* non-crystalline In-Zn oxide of metal composition In:Zn = 1:3, O atom (bonded to 3 In and 1 Zn; 3.72 Å from the defect) at an O vacancy (charge 0; the missing O was bonded to 1 In and 3 Zn; nearest metals In at 1.7 Å, Zn at 1.8 Å, Zn at 2.1 Å, Zn at 2.5 Å and In at 3.3 Å): r²SCAN (remark: not checked against measurements; a learned potential made the glass; it may ionize in a larger cell; with the core hole its sign may differ) ΔEB(O 1s, initial state) with respect to the pristine-film O average -0.41 eV, defect-induced initial-state shift in the O 1s binding energy of the same atom -0.05 eV
* cadmium telluride (CdTe), complex of a cadmium vacancy defect and chlorine replacing tellurium (VCd–ClTe), charge -1, atom: Cd with 1 Cl at 2.74 Å and 3 Te at 2.82 Å, 2.7 Å from the defect: HSE06 ΔSCF on r2SCAN geometries (remark: such values missed their lab check, which had only other elements) ΔBE(Cd 3d) vs. defect-free bulk 0.09 eV
* the reaction N2O* → N2* + O* on Ru(0001) precovered with 9.8 O per nm², 1.02 nm² cell: r2SCAN+rVV10//rev-vdW-DF2 (remark: not checked against measurements) reaction energy E_rxn, non-interacting separate adsorbates -2.40 eV
* gaseous IF4, name: iodine tetrafluoride: G0W0@ωB97X-D3(BJ)//ωB97X-D3(BJ) (remark: not checked against measurements) ionization energy of occupied level 1, counted from the highest, degenerate levels grouped 11.6 eV, ionization energy of occupied level 2, counted from the highest, degenerate levels grouped 13.1 eV, ionization energy of occupied level 3, counted from the highest, degenerate levels grouped 13.4 eV, ionization energy of occupied level 4, counted from the highest, degenerate levels grouped 15.0 eV, ionization energy of occupied level 5, counted from the highest, degenerate levels grouped 15.3 eV, ionization energy of occupied level 6, counted from the highest, degenerate levels grouped 15.7 eV
* GaAs (F-43m) with Sn on 6.25% of the As sites (1.4×10²¹ cm⁻³), periodic array of neutral dopants, at the undoped r2SCAN lattice, no spin-orbit coupling: TASK on r2SCAN geometries (remark: the same calculation in HSE06 missed its lab check) calculated change in the gap between the host-like VBM and CBM on doping -0.219 eV
* hydroxylated (010) surface of β-Ga2O3 with OH densities of 5.8 nm⁻² (terminal) and 5.8 nm⁻² (bridging), C atom (in C4H10GaO; bonded to 2 H, C and Ga) of the adsorbed product of the step O-GaEt2* + N2O → O-GaEt(OEt)* + N2 (earlier: GaEt3 binds at O-H and loses Et as C2H6), surface coverage 0.73 nm⁻²: HSE06 ΔSCF on r2SCAN+rVV10 geometries (remark: not checked against measurements; the product may have lower forms) carbon 1s core-level binding energy shift relative to C with 2 H, C and Ga neighbours in gaseous triethylgallium 0.21 eV
* non-crystalline In-Zn oxide of metal composition In:Zn = 1:5, O atom (neighbours Zn at 1.95 Å (which has 4 O), Zn at 2.02 Å (4 O), Zn at 2.03 Å (4 O), Zn at 2.34 Å (3 O); 2.5 Å from the defect) at an O vacancy holding one H (charge -1; as H on metal; the missing O was bonded to 1 In and 3 Zn; nearest metals Zn at 1.7 Å, Zn at 1.9 Å, In at 2.1 Å, Zn at 2.6 Å and Zn at 2.9 Å): HSE06 ΔSCF on r2SCAN geometries (remark: not checked against measurements; a learned potential made the glass; it may ionize in a larger cell; metals trap two of the electrons, and in HSE06 such forms are almost never as stable as charge +1; without the cell's charged background, about 0.2 eV higher per unit of positive charge) oxygen 1s core-level binding energy minus its mean value in the film without defects -0.62 eV
* α-cristobalite SiO2(101) slab with 4.9 single Si–OH groups per square nanometer of surface, reaction O-SiH(NMe2)2* + OH → O-SiH(NMe2)(NMeCH2)* + H2O (hydrogen abstraction by a radical; following O-H* + SiH(NMe2)3 → O-SiH(NMe2)2* + HNMe2; the grafted Si is bonded to one O of the surface), 1.63 nm² supercell: r2SCAN+rVV10 vibrational zero-point energy of the separated products relative to the separated reactants -0.05 eV
* insertion AlF3(g) + SiHCl(g) → Al(SiHClF)F2(g): CCSD(T)//ωB97X-D3(BJ) (remark: the same calculation in ωB97M-V missed its lab check on activation energies) enthalpy barrier at 298 K with respect to the free reactants on the singlet potential energy surface -66.5 kJ mol⁻¹
* monoclinic ZrO2 in P21/c, Ag on Zr's site, charge -2, spin 1/2, about C1 symmetry, nucleus: Zr with 7 O at 1.97 to 2.28 Å, 3.84 Å from the atom with the most spin: PBEsol on HSE06 geometries (remark: not checked against measurements; the sign means little, as η is near 1) CQ(⁹¹Zr) 30.6 MHz
* titanium disilicide (TiSi2) in Fddd, orthorhombic, random distribution of Mg on the Ti sublattice, c = 6.2/100 per lattice site, or 19% relative to Ti sites only: r2SCAN on PBEsol geometries approx. Ti share of PDOS(EF) 74 %, approx. Si share of PDOS(EF) 26 %, approx. Mg share of PDOS(EF) 0.0 %
* amorphous In-Ga-Zn-O (In:Ga:Zn = 1:1:4), Zn atom (bonded to 4 O; 3.32 Å from the defect) at interstitial H (charge -1; as H on metal; nearest metals Zn at 1.9 Å, In at 1.9 Å, Zn at 2.2 Å, Zn at 2.5 Å and Zn at 3.2 Å): HSE06 on r2SCAN geometries (remark: such values missed their lab check; a learned potential made the glass; usually not the lowest form at this charge; includes a lasting rearrangement of the glass) ⁶⁷Zn quadrupole coupling constant (C_Q) 13.7 MHz
* metathesis reaction SiH3N(CH3)2 + SiCl(CH3)3 → SiH2ClN(CH3)2 + SiH(CH3)3 in the gas phase: ωB97X-D3(BJ) activation entropy at 298 K and 1 bar relative to the separated reactants on the singlet surface -177.6 J/(mol K), zero-point energy of the singlet transition state relative to the separated reactants 6.4 kJ mol⁻¹
* Fe at the coincidence interface of Mo(110) with β-Si3N4(0001), one solute atom per 1.05 nm², matched at 15:2 surface cells, rotated by 19.5°, Si3N4 strained by 3.6% and 1.5%: RPBE (remark: not checked against measurements; an idealized interface, with no sites tried inside the Si3N4) lowest segregation energy, referenced to a substitutional site in bulk Mo (negative values favour segregation) -0.94 eV
* bare InP(110), band of the In-Cl stretch of Cl bonded to In (one mode per cell) at the reacting site after the step MoO2Cl2 → MoO2Cl* + Cl*, cell area 1.5 nm²: PBEsol (remark: not checked against measurements; the product may have lower forms; rough, from few k-points) IR intensity per cell summed over both in-plane directions 50 km/mol
* amorphous In-Ga-Zn-O (In:Ga:Zn = 2:1:3), O atom (bonded to 1 In and 2 Zn; to 1 In and 3 Zn without the defect; 3.16 Å from the defect) at an O vacancy holding one H (charge -1; as H on metal; the missing O was bonded to 3 In and 1 Zn; nearest metals In at 2.0 Å, In at 2.1 Å, Zn at 2.4 Å, Zn at 3.2 Å and Zn at 3.2 Å): r²SCAN (remark: such values missed their lab check; a learned potential made the glass; it may ionize in a larger cell; metals trap two of the electrons, and in HSE06 such forms are almost never as stable as charge +1; includes a lasting rearrangement of the glass) NQCC C_Q for ¹⁷O 2.01 MHz, quadrupolar asymmetry parameter ηQ 0.74